Hf2Zr2CuAu(131) (#65)
functional: r2SCAN meta-GGA
surface energy: 1.74 J/m²

NaNbTe2(10-10) (#194)
functional: r²SCAN+rVV10
surface energy: 0.50 J/m²

bismuth telluride bromide (BiTeBr) (#156), (01-13) slab
functional: r²SCAN+rVV10
remark: may be polar
surface energy: 0.37 J/m²

KNa5(O2)3(120) (#38), alternate slab termination
functional: r2SCAN meta-GGA
surface energy: 0.57 J/m²

dioxovanadium(V) chloride (VO2Cl) (#62), (101) slab
functional: r²SCAN+rVV10
surface energy: 0.18 J/m²

TaW(131) (#65)
functional: r2SCAN meta-GGA
surface energy: 3.07 J/m²

half-Heusler MnIrSb(110)
functional: r2SCAN meta-GGA
surface energy: 1.30 J/m²

Ni3GeO8(11-23) (#166), ISPIN = 1
functional: r2SCAN meta-GGA
surface energy: 1.59 J/m²

CaAs2O6(10-13) (#193)
functional: r2SCAN meta-GGA
surface energy: 0.92 J/m²

Hf2TiIr3Zn3(131) (#63)
functional: r2SCAN meta-GGA
surface energy: 1.91 J/m²

Hf6CN(0001) (#163)
functional: r2SCAN meta-GGA
surface energy: 2.26 J/m²

Zn2TiGeN4(010) (#7)
functional: r2SCAN meta-GGA
surface energy: 1.64 J/m²